When monoclinic BeInAlSiN₄ in Pc, monoclinic is calculated with hybrid DFT (HSE06), the computed least direct gap is 4.56 eV, the density is 4.72 g/cm³ and the energy above competing phases is 75 meV/atom. When orthorhombic ScAsSe₃ in Pnma, orthorhombic (no spin) is calculated with r2SCAN+rVV10, the computed least direct gap is 0.81 eV.